First-principles data

| Formula | Symmetry | Case | Functional | Remark | Highest zone-center phonon [cm-1] |
|---|---|---|---|---|---|
| Hf₃ZrO₈ | Amm2 | +3% biaxial strain in the (001) plane, other dimensions held | PBEsol | without LO-TO splitting | 631 |
| C₁₆Co₂F₂₄Se₈ | P1̄ | - | rVV10 | without LO-TO splitting | 1499 |
| MoCu₈ | I4/mmm | - | PET-OMat-S (machine-learned potential) | without LO-TO splitting | 257 |
| RuCu4Ag4 | I4/mmm | - | PET-OMat-S (machine-learned potential) | without LO-TO splitting | 200 |
| CdGa₇ | Fm3̄m | - | GAM | without LO-TO splitting | 194 |
| TlNbF₈ | Amm2 | - | PBEsol | without LO-TO splitting | 709 |
| Sc₂CoSn | P4/mmm | - | r²SCAN | doubtful: it relaxed to a cell whose proportions differ from the given one's by over 8%; without LO-TO splitting | 269 |
| Cs₂MgSnTe₄ | I4̄2m | - | PET-MAD-S 1.6 (machine-learned potential) | without LO-TO splitting | 251 |